Computed values

## ZrCo₆Si₆ (P6/mmm, #191)
PET-OMat-S (machine-learned potential) results
formation energy: -0.60 eV per atom

## yttrium nitride (YN), (001)-oriented film, about 7 Å thick, with Gd for the outermost Y
PBEsol results
magnetic moment: 2.33 μB per atom